Relaxed structures from a DFT study of S on As's site next to Zn on Ga's site in InGaAs2 (P-4m2)

They can include metastable forms and reference structures, such as a clean host or a free molecule. Learned potentials proposed many of the starting structures, and made any amorphous part.

A periodic cell (As127Ga63In64SZn), relaxed in HSE06:
256
Lattice="-16.6389 0 11.8529 16.6389 0 11.8529 0 16.6389 -11.8529" pbc="T T T"
As 0.007 14.585 -10.235
Ga 2.096 14.559 -8.853
As 2.059 16.637 -7.547
In 4.127 16.636 -5.954
In 0 8.317 -5.922
In -4.159 12.48 -5.927
In 0.003 12.479 -5.923
In 4.159 12.479 -5.922
In 0.033 16.625 -5.924
As 0.001 6.234 -4.325
As -4.159 10.399 -4.331
As -0.001 10.397 -4.329
As 4.158 10.396 -4.328
As -8.317 14.557 -4.335
As -4.153 14.567 -4.342
As -0.005 14.553 -4.323
As 4.158 14.565 -4.337
As 8.317 14.561 -4.334
Ga -2.077 6.241 -2.958
Ga -6.241 10.402 -2.964
Ga -2.08 10.398 -2.962
Ga 2.079 10.395 -2.96
Ga 6.239 10.398 -2.961
Ga -10.395 14.558 -2.965
Ga -6.235 14.564 -2.97
Ga -2.081 14.557 -2.96
Ga 2.082 14.556 -2.965
Ga 6.235 14.56 -2.967
Ga 10.395 14.556 -2.966
Ga 2.071 6.229 -2.942
As -2.08 8.317 -1.59
As 2.081 8.315 -1.587
As -6.238 12.484 -1.599
As -2.083 12.476 -1.592
As 2.08 12.476 -1.593
As 6.238 12.481 -1.596
As -10.39 16.634 -1.603
In -0.014 4.163 0
In -8.322 8.322 0
In -4.164 8.324 -0.001
In 0 8.296 0.005
In 4.163 8.315 0.008
In -12.476 12.484 0.008
In -8.318 12.483 0
In -4.162 12.48 0.002
In -0.001 12.469 0
In 4.16 12.479 0
In 8.316 12.477 0
In 12.475 12.475 -0.001
In 0.002 16.636 -0.003
In 12.461 16.629 -0.003
In 16.625 16.637 0
As -4.168 2.08 1.578
S -0.086 2.08 1.566
As 4.153 2.08 1.595
As -8.324 6.24 1.594
As -4.166 6.244 1.595
As 0.007 6.214 1.618
As 4.159 6.238 1.599
As 8.319 6.238 1.595
As -12.479 10.398 1.596
As -8.321 10.401 1.596
As -4.161 10.401 1.597
As 0 10.385 1.595
As 4.16 10.401 1.596
As 8.318 10.398 1.596
As 12.478 10.399 1.597
As -12.48 14.561 1.599
As -8.32 14.561 1.595
As -4.159 14.56 1.595
As 0 14.554 1.593
As 4.158 14.561 1.594
As 8.315 14.559 1.594
As 12.473 14.556 1.595
Ga -6.245 2.08 2.968
Ga -2.107 2.08 2.953
Zn 2.093 2.08 2.974
Ga -10.403 6.24 2.965
Ga -6.246 6.242 2.963
Ga -2.087 6.237 2.961
Ga 2.096 6.24 3
Ga 6.237 6.235 2.966
Ga 10.398 6.238 2.963
Ga -14.558 10.392 2.966
Ga -10.402 10.4 2.967
Ga -6.241 10.402 2.965
Ga -2.079 10.396 2.964
Ga 2.081 10.408 2.966
Ga 6.237 10.399 2.967
Ga 10.398 10.397 2.965
Ga 14.56 10.403 2.964
Ga -10.402 14.564 2.966
Ga -6.24 14.561 2.963
Ga -2.079 14.558 2.962
Ga 2.079 14.562 2.963
Ga 6.236 14.559 2.965
Ga 10.393 14.557 2.963
Ga 14.552 14.562 2.961
As -2.052 0.008 4.318
As -6.238 4.161 4.33
As -2.052 4.152 4.318
As 2.059 4.162 4.306
As 6.231 4.154 4.326
As -10.404 8.318 4.336
As -6.24 8.321 4.331
As -2.078 8.316 4.332
As 2.08 8.337 4.334
As 6.238 8.319 4.333
As 10.4 8.317 4.334
As -14.559 12.462 4.334
As -10.401 12.48 4.333
As -6.239 12.482 4.334
As -2.078 12.479 4.333
As 2.078 12.487 4.334
As 6.235 12.482 4.336
As 10.399 12.478 4.331
As 14.561 12.484 4.332
In -8.318 0 5.927
In -4.148 0.011 5.912
In 8.308 0.001 5.919
In -4.148 4.149 5.912
In -12.481 4.159 5.93
In -8.319 4.16 5.927
In 0.033 4.174 5.929
In 4.127 4.163 5.899
In 8.308 4.159 5.919
In 12.477 4.161 5.923
In -12.485 8.313 5.935
In -8.32 8.322 5.925
In -4.159 8.319 5.926
In 0.003 8.32 5.93
In 4.159 8.32 5.931
In 8.317 8.319 5.926
In 12.481 8.318 5.929
In -8.322 12.48 5.926
In -4.158 12.481 5.929
In 0 12.482 5.931
In 4.154 12.486 5.935
In 8.319 12.477 5.925
As -12.48 2.08 7.528
As -8.317 2.08 7.52
As -4.153 2.08 7.519
As 0.003 2.08 7.511
As 4.154 2.08 7.501
As 8.315 2.08 7.517
As 12.475 2.08 7.518
As -12.488 6.231 7.535
As -8.317 6.242 7.518
As -4.153 6.232 7.511
As -0.005 6.246 7.53
As 4.158 6.234 7.516
As 8.317 6.238 7.519
As 12.482 6.236 7.526
As -8.32 10.4 7.522
As -4.159 10.4 7.522
As -0.001 10.403 7.524
As 4.158 10.403 7.525
As 8.319 10.399 7.522
As -4.157 14.563 7.526
As 0.001 14.565 7.528
As 4.151 14.568 7.535
Ga -14.561 2.08 8.895
Ga -10.395 2.08 8.892
Ga -6.236 2.08 8.887
Ga -2.07 2.08 8.884
Ga 2.083 2.08 8.879
Ga 6.228 2.08 8.876
Ga 10.392 2.08 8.884
Ga -10.395 6.242 8.888
Ga -6.235 6.235 8.883
Ga -2.081 6.243 8.893
Ga 2.082 6.243 8.888
Ga 6.235 6.239 8.886
Ga 10.395 6.243 8.887
Ga -6.241 10.397 8.889
Ga -2.08 10.401 8.891
Ga 2.079 10.404 8.893
Ga 6.239 10.401 8.892
Ga -2.077 14.558 8.895
Ga 2.071 14.571 8.911
As -10.39 4.166 10.25
As -6.235 0.001 10.255
As -2.078 0.001 10.256
As 2.08 0.001 10.254
As 6.235 0.003 10.252
As 10.389 -0.001 10.253
As -14.548 4.137 10.292
As 14.548 4.147 10.264
As -6.235 4.159 10.255
As -2.078 4.16 10.256
As 2.08 4.16 10.254
As 6.235 4.158 10.252
As 10.389 4.161 10.253
As -10.399 8.32 10.259
As -6.238 8.315 10.254
As -2.083 8.323 10.261
As 2.08 8.323 10.26
As 6.238 8.319 10.257
As 10.397 8.322 10.257
As -6.242 12.478 10.257
As -2.08 12.482 10.263
As 2.081 12.485 10.266
As 6.24 12.48 10.259
In 4.157 0 11.85
In 4.157 4.16 11.85
In -12.444 0.02 11.874
In -8.315 0.003 11.852
In -4.156 0.001 11.852
In 8.31 0 11.851
In -12.444 4.141 11.874
In -8.315 4.158 11.852
In -4.156 4.159 11.852
In 0.002 4.163 11.85
In 8.31 4.161 11.851
In 12.461 4.17 11.85
In -8.318 8.316 11.853
In -4.162 8.319 11.855
In -0.001 8.33 11.853
In 4.16 8.32 11.853
In 0 12.504 11.858
As -8.312 2.08 13.448
As -4.156 2.08 13.448
As 0.002 2.08 13.445
As 4.161 2.08 13.446
As 8.319 2.08 13.447
As -4.159 6.239 13.448
As 0 6.245 13.446
As 4.158 6.238 13.447
As 0 10.415 13.448
Ga -10.413 2.08 14.789
Ga -6.237 2.08 14.814
Ga -2.076 2.08 14.814
Ga 2.081 2.08 14.815
Ga 6.238 2.08 14.818
Ga -2.079 6.242 14.815
Ga 2.079 6.237 14.815
As -10.408 0.006 16.179
As -6.243 0.001 16.185
As -2.08 0 16.183
As 2.08 0.002 16.185
As 6.239 0.001 16.187
As 10.401 -0.001 16.183
As -6.243 4.159 16.185
As -2.08 4.161 16.183
As 2.08 4.158 16.185
As 6.239 4.16 16.187
As -2.078 8.321 16.186
As 2.078 8.312 16.187
In -4.162 -0.001 17.776
In -0.001 0.001 17.778
In 4.158 0.002 17.783
In 0 4.16 17.778
As 0.001 2.08 19.375
Ga -2.084 2.08 20.731
As -2.091 0.013 22.117
As 2.091 0.023 22.144

A periodic cell (As127Ga63In64SZn), relaxed in DD-r2SCAN (8% exact exchange):
256
Lattice="-16.578 0 11.8196 16.578 0 11.8196 0 16.578 -11.8196" pbc="T T T"
As 0.007 14.532 -10.203
Ga 2.088 14.507 -8.828
In 0 8.286 -5.906
In -4.144 12.434 -5.911
In 0.003 12.433 -5.907
In 4.144 12.433 -5.906
In 0.033 16.565 -5.908
In 4.11 16.576 -5.939
As 0.001 6.211 -4.309
As -4.144 10.361 -4.315
As -0.001 10.358 -4.313
As 4.143 10.358 -4.312
As -8.287 14.503 -4.319
As -4.138 14.513 -4.326
As -0.005 14.5 -4.308
As 4.143 14.512 -4.322
As 8.286 14.508 -4.319
Ga -6.218 10.364 -2.956
Ga -2.072 10.36 -2.953
Ga 2.071 10.357 -2.952
Ga 6.216 10.36 -2.953
Ga -10.358 14.504 -2.956
Ga -6.212 14.511 -2.962
Ga -2.073 14.503 -2.952
Ga 2.074 14.503 -2.957
Ga 6.212 14.506 -2.96
Ga 10.357 14.503 -2.958
Ga -2.069 6.217 -2.95
Ga 2.063 6.206 -2.934
As -2.072 8.286 -1.589
As 2.073 8.284 -1.586
As -6.215 12.438 -1.598
As -2.075 12.43 -1.591
As 2.072 12.43 -1.593
As 6.215 12.435 -1.596
As -10.353 16.573 -1.602
In -0.012 4.147 0.001
In -8.292 8.292 0
In -4.149 8.294 -0.001
In 0 8.265 0.005
In 4.148 8.284 0.007
In -12.43 12.438 0.008
In -8.288 12.437 0
In -4.147 12.434 0.002
In -0.001 12.423 0
In 4.145 12.433 0
In 8.286 12.431 0
In 12.429 12.429 -0.001
In 0.002 16.575 -0.003
In 12.415 16.568 -0.003
In 16.566 16.576 0.001
As -4.152 2.072 1.577
S -0.077 2.072 1.572
As 4.133 2.072 1.597
As -8.294 6.217 1.593
As -4.15 6.22 1.594
As 0.007 6.19 1.617
As 4.143 6.215 1.598
As 8.289 6.215 1.595
As 0 10.346 1.594
As -12.434 10.359 1.595
As -8.291 10.363 1.596
As -4.145 10.362 1.597
As 4.144 10.363 1.595
As 8.287 10.359 1.596
As 12.432 10.36 1.597
As -12.435 14.507 1.598
As -8.289 14.507 1.595
As -4.144 14.507 1.595
As 0 14.5 1.592
As 4.143 14.507 1.593
As 8.284 14.505 1.593
As 12.427 14.502 1.594
Ga -2.099 2.072 2.946
Ga -6.221 2.072 2.96
Zn 2.087 2.072 2.966
Ga -10.365 6.217 2.957
Ga -6.223 6.219 2.955
Ga -2.08 6.214 2.953
Ga 2.087 6.215 2.991
Ga 6.214 6.212 2.957
Ga 10.36 6.215 2.954
Ga -14.505 10.354 2.958
Ga -10.364 10.361 2.959
Ga -6.218 10.364 2.956
Ga -2.072 10.358 2.956
Ga 2.073 10.369 2.958
Ga 6.214 10.361 2.959
Ga 10.36 10.359 2.956
Ga 14.506 10.365 2.956
Ga -10.364 14.51 2.957
Ga -6.218 14.508 2.954
Ga -2.071 14.504 2.953
Ga 2.071 14.508 2.954
Ga 6.213 14.506 2.957
Ga 10.355 14.504 2.955
Ga 14.498 14.509 2.953
As -2.045 0.008 4.303
As 2.05 0.002 4.286
As -6.215 4.146 4.314
As -2.045 4.136 4.303
As 2.05 4.143 4.286
As 6.207 4.139 4.31
As -10.366 8.287 4.32
As -6.217 8.291 4.315
As -2.07 8.285 4.316
As 2.072 8.305 4.317
As 6.215 8.289 4.317
As 10.362 8.287 4.318
As -14.506 12.418 4.317
As -10.363 12.434 4.317
As -6.216 12.436 4.318
As -2.071 12.432 4.317
As 2.071 12.441 4.318
As 6.211 12.436 4.32
As 10.361 12.432 4.315
As 14.508 12.438 4.316
In -8.288 0 5.91
In -4.133 0.011 5.895
In 8.277 0.001 5.902
In -12.435 4.143 5.913
In -8.288 4.145 5.911
In -4.133 4.134 5.896
In 4.109 4.147 5.881
In 8.276 4.144 5.902
In 12.431 4.146 5.906
In 0.033 4.158 5.911
In -12.439 8.282 5.918
In -8.29 8.291 5.909
In -4.144 8.289 5.909
In 0.003 8.289 5.913
In 4.143 8.289 5.914
In 8.287 8.289 5.91
In 12.435 8.287 5.912
In -8.291 12.434 5.91
In -4.143 12.435 5.912
In 0 12.436 5.914
In 4.139 12.44 5.918
In 8.288 12.431 5.908
As -12.435 2.072 7.51
As -8.286 2.072 7.502
As -4.138 2.072 7.502
As 0.003 2.072 7.494
As 4.138 2.072 7.484
As 8.284 2.072 7.499
As 12.429 2.072 7.501
As -12.442 6.208 7.517
As -8.287 6.219 7.5
As -4.138 6.209 7.494
As -0.005 6.222 7.512
As 4.143 6.21 7.498
As 8.286 6.215 7.501
As 12.436 6.213 7.509
As -8.29 10.362 7.504
As -4.144 10.362 7.505
As -0.001 10.364 7.507
As 4.143 10.364 7.507
As 8.288 10.361 7.504
As -4.142 14.51 7.509
As 0.001 14.511 7.511
As 4.136 14.514 7.517
Ga -14.508 2.072 8.869
Ga -10.357 2.072 8.867
Ga -6.213 2.072 8.862
Ga -2.062 2.072 8.86
Ga 2.075 2.072 8.855
Ga 6.205 2.072 8.851
Ga 10.354 2.072 8.859
Ga -10.358 6.218 8.864
Ga -6.212 6.212 8.858
Ga -2.073 6.219 8.868
Ga 2.074 6.22 8.863
Ga 6.212 6.216 8.86
Ga 10.357 6.22 8.861
Ga -6.218 10.358 8.864
Ga -2.072 10.362 8.866
Ga 2.071 10.365 8.868
Ga 6.216 10.362 8.867
Ga -2.069 14.505 8.87
Ga 2.063 14.517 8.886
As -6.213 0.001 10.223
As -2.071 0 10.224
As 2.072 0 10.221
As 6.212 0.002 10.219
As 10.351 -0.001 10.22
As -10.353 4.15 10.218
As -6.213 4.144 10.223
As -2.071 4.144 10.224
As 2.072 4.144 10.221
As 6.212 4.142 10.219
As 10.351 4.145 10.22
As 14.495 4.131 10.233
As -10.361 8.289 10.227
As -6.215 8.285 10.222
As -2.075 8.292 10.228
As 2.072 8.292 10.227
As 6.215 8.288 10.224
As 10.358 8.291 10.224
As -6.22 12.432 10.224
As -2.072 12.436 10.23
As 2.073 12.438 10.233
As 6.217 12.434 10.226
As -14.495 4.122 10.259
In -12.399 0.02 11.841
In -8.285 0.002 11.819
In -4.141 0.001 11.819
In 4.142 0 11.816
In 8.279 -0.001 11.817
In -12.399 4.125 11.841
In -8.285 4.142 11.819
In -4.141 4.143 11.819
In 0.002 4.147 11.817
In 4.142 4.144 11.816
In 8.279 4.145 11.817
In 12.415 4.155 11.817
In -8.288 8.286 11.819
In -4.147 8.288 11.821
In -0.001 8.3 11.82
In 4.145 8.289 11.82
In 0 12.458 11.825
As -8.284 2.072 13.414
As -4.141 2.072 13.414
As 0.002 2.072 13.411
As 4.146 2.072 13.412
As 8.289 2.072 13.412
As -4.144 6.216 13.414
As 0 6.222 13.412
As 4.143 6.215 13.413
As 0 10.377 13.414
Ga -10.378 2.072 14.748
Ga -6.215 2.072 14.772
Ga -2.069 2.072 14.772
Ga 2.073 2.072 14.773
Ga 6.216 2.072 14.776
Ga -2.071 6.219 14.773
Ga 2.071 6.214 14.774
As -10.371 0.006 16.13
As -6.22 0.001 16.136
As -2.072 -0.001 16.134
As 2.073 0.002 16.135
As 6.216 0 16.137
As 10.363 -0.001 16.134
As -6.22 4.144 16.136
As -2.072 4.145 16.134
As 2.073 4.143 16.135
As 6.216 4.144 16.137
As -2.071 8.29 16.136
As 2.071 8.282 16.137
In -4.147 -0.001 17.726
In 0 0 17.728
In 4.143 0.001 17.733
In -0.001 4.144 17.728
As 0.001 2.072 19.324
Ga -2.076 2.072 20.673
As -2.083 0.014 22.052
As 2.083 0.023 22.078

A periodic cell (As127Ga63In64SZn), relaxed in r2SCAN:
256
Lattice="-16.6121 0 11.8449 16.6121 0 11.8449 0 16.6121 -11.8449" pbc="T T T"
As 0.007 14.562 -10.223
Ga 2.092 14.539 -8.847
In 0 8.303 -5.918
In -4.153 12.459 -5.923
In 0.003 12.459 -5.919
In 4.152 12.459 -5.918
In 0.034 16.599 -5.921
As 0.001 6.224 -4.317
As -4.152 10.382 -4.323
As -0.001 10.38 -4.321
As 4.151 10.38 -4.321
As -8.304 14.533 -4.327
As -4.146 14.543 -4.335
As -0.005 14.53 -4.316
As 4.151 14.543 -4.331
As 8.303 14.538 -4.327
Ga -2.072 6.23 -2.955
Ga -6.231 10.386 -2.962
Ga -2.076 10.381 -2.96
Ga 2.075 10.379 -2.958
Ga 6.229 10.382 -2.959
Ga -10.379 14.534 -2.962
Ga -6.225 14.541 -2.968
Ga -2.077 14.533 -2.958
Ga 2.079 14.533 -2.963
Ga 6.224 14.537 -2.966
Ga 10.378 14.533 -2.964
Ga 2.067 6.219 -2.939
As -2.077 8.304 -1.594
As 2.077 8.301 -1.591
As -6.228 12.464 -1.602
As -2.079 12.456 -1.596
As 2.076 12.456 -1.597
As 6.228 12.461 -1.601
As -10.375 16.607 -1.606
In -0.011 4.154 0.002
In -8.31 8.309 0
In -4.157 8.311 -0.001
In 0 8.281 0.005
In 4.157 8.301 0.008
In -0.001 12.448 0
In -12.456 12.464 0.008
In -8.305 12.463 0
In -4.155 12.46 0.001
In 4.153 12.459 0
In 8.303 12.457 0
In 12.455 12.454 -0.001
In 0.002 16.609 -0.003
In 12.441 16.602 -0.003
As -4.16 2.076 1.582
S -0.072 2.076 1.58
As 4.137 2.077 1.604
As -8.311 6.23 1.598
As -4.159 6.233 1.599
As 0.007 6.203 1.622
As 4.152 6.228 1.602
As 8.306 6.228 1.599
As -12.459 10.381 1.6
As -8.308 10.385 1.6
As -4.154 10.384 1.601
As 0 10.367 1.599
As 4.153 10.384 1.6
As 8.304 10.381 1.6
As 12.458 10.381 1.601
As -12.46 14.538 1.602
As -8.306 14.537 1.599
As -4.153 14.537 1.599
As 0 14.53 1.596
As 4.151 14.537 1.598
As 8.301 14.535 1.598
As 12.453 14.532 1.599
Ga -6.233 2.077 2.966
Ga -2.103 2.076 2.954
Zn 2.086 2.077 2.969
Ga -10.387 6.23 2.963
Ga -6.236 6.232 2.961
Ga -2.084 6.227 2.959
Ga 2.092 6.227 2.998
Ga 6.227 6.225 2.964
Ga 10.382 6.228 2.961
Ga -14.535 10.376 2.964
Ga -10.386 10.383 2.965
Ga -6.231 10.385 2.963
Ga -2.076 10.379 2.962
Ga 2.078 10.39 2.964
Ga 6.227 10.382 2.965
Ga 10.381 10.38 2.963
Ga 14.536 10.386 2.962
Ga -10.385 14.54 2.964
Ga -6.231 14.538 2.961
Ga -2.076 14.534 2.96
Ga 2.075 14.538 2.96
Ga 6.225 14.535 2.963
Ga 10.376 14.533 2.961
Ga 14.528 14.539 2.959
As -2.049 0.008 4.311
As 2.055 0.006 4.292
As -2.049 4.145 4.311
As 2.055 4.147 4.292
As 6.22 4.147 4.319
As -6.228 4.154 4.322
As -10.388 8.304 4.329
As -6.23 8.308 4.323
As -2.075 8.302 4.324
As 2.077 8.321 4.325
As 6.228 8.306 4.325
As 10.383 8.303 4.326
As -14.535 12.444 4.326
As -10.384 12.46 4.325
As -6.229 12.462 4.326
As -2.075 12.458 4.325
As 2.075 12.466 4.326
As 6.224 12.461 4.329
As 10.382 12.457 4.323
As 14.538 12.464 4.324
In -8.305 0 5.923
In -4.141 0.011 5.908
In 4.117 -0.001 5.892
In 8.294 0.001 5.915
In -4.141 4.142 5.908
In -12.461 4.152 5.926
In -8.305 4.153 5.923
In 0.035 4.166 5.923
In 4.117 4.155 5.892
In 8.294 4.152 5.915
In 12.457 4.154 5.919
In -12.465 8.299 5.931
In -8.307 8.308 5.921
In -4.153 8.306 5.922
In 0.003 8.306 5.926
In 4.152 8.306 5.927
In 8.304 8.306 5.922
In 12.461 8.304 5.925
In -8.308 12.46 5.922
In -4.151 12.461 5.925
In 0 12.462 5.926
In 4.147 12.466 5.931
In 8.305 12.457 5.921
As -12.46 2.077 7.527
As -8.304 2.077 7.519
As -4.147 2.077 7.519
As 0.003 2.077 7.511
As 4.147 2.077 7.501
As 8.301 2.077 7.516
As 12.455 2.077 7.518
As -12.468 6.221 7.535
As -8.304 6.232 7.517
As -4.146 6.222 7.51
As -0.005 6.235 7.529
As 4.151 6.222 7.514
As 8.304 6.227 7.518
As 12.462 6.225 7.527
As -8.307 10.383 7.521
As -4.152 10.383 7.522
As -0.001 10.385 7.523
As 4.151 10.386 7.524
As 8.305 10.382 7.521
As -4.15 14.54 7.527
As 0.001 14.541 7.528
As 4.144 14.544 7.535
Ga -14.538 2.077 8.888
Ga -10.378 2.077 8.886
Ga -6.226 2.077 8.881
Ga -2.066 2.077 8.878
Ga 2.079 2.077 8.873
Ga 6.218 2.077 8.87
Ga 10.375 2.077 8.878
Ga -10.379 6.231 8.883
Ga -6.225 6.225 8.877
Ga -2.077 6.232 8.886
Ga 2.079 6.232 8.882
Ga 6.224 6.228 8.879
Ga 10.378 6.232 8.881
Ga -6.231 10.38 8.883
Ga -2.076 10.384 8.885
Ga 2.075 10.387 8.887
Ga 6.229 10.384 8.886
Ga -2.072 14.535 8.89
Ga 2.067 14.547 8.905
As -6.225 0.001 10.244
As -2.075 0.001 10.244
As 2.076 0 10.242
As 6.224 0.002 10.24
As 10.372 -0.001 10.241
As -10.375 4.158 10.239
As -6.225 4.152 10.244
As -2.075 4.153 10.244
As 2.076 4.153 10.242
As 6.224 4.151 10.24
As 10.372 4.154 10.241
As -10.383 8.306 10.247
As -6.228 8.302 10.243
As -2.079 8.309 10.249
As 2.076 8.309 10.248
As 6.228 8.304 10.244
As 10.38 8.308 10.245
As -6.232 12.457 10.245
As 6.229 12.459 10.247
As -14.524 4.13 10.28
As 14.525 4.139 10.254
As -2.077 12.462 10.251
As 2.077 12.464 10.254
In -8.302 0.003 11.844
In -4.15 0.001 11.844
In 4.15 0 11.842
In 8.296 -0.001 11.843
In 16.601 -0.001 11.846
In -8.302 4.151 11.844
In -4.15 4.152 11.844
In 0.002 4.156 11.842
In 4.15 4.153 11.842
In 8.296 4.154 11.843
In 12.441 4.163 11.842
In -8.305 8.303 11.845
In -4.155 8.305 11.846
In -0.001 8.317 11.845
In 4.153 8.306 11.845
In 0 12.484 11.85
In -12.424 0.021 11.867
In -12.424 4.132 11.867
As -8.302 2.077 13.444
As -4.15 2.077 13.444
As 0.002 2.077 13.441
As 4.154 2.077 13.442
As 8.307 2.077 13.442
As -4.153 6.228 13.444
As 0 6.235 13.441
As 4.151 6.228 13.443
As 0 10.398 13.444
Ga -10.4 2.077 14.779
Ga -6.229 2.077 14.804
Ga -2.074 2.077 14.804
Ga 2.077 2.077 14.805
Ga 6.228 2.077 14.808
Ga -2.076 6.231 14.804
Ga 2.075 6.227 14.805
As -10.392 0.006 16.164
As -6.233 0.001 16.169
As -2.076 -0.001 16.168
As 2.077 0.002 16.169
As 6.229 0 16.171
As 10.384 -0.001 16.167
As -6.233 4.152 16.169
As -2.076 4.154 16.168
As 2.077 4.151 16.169
As 6.229 4.153 16.171
As -2.075 8.307 16.17
As 2.075 8.299 16.171
In -4.156 -0.001 17.764
In -0.001 0 17.766
In 4.151 0.001 17.771
In -0.001 4.153 17.766
As 0.001 2.077 19.367
Ga -2.08 2.077 20.718
As -2.087 0.014 22.099
As 2.088 0.023 22.125
